First-principles data

We ran r²SCAN on Ti$_{3}$Cu$_{2}$ (I4/mmm) and found that its cell volume per atom is 14.7 Å3/atom.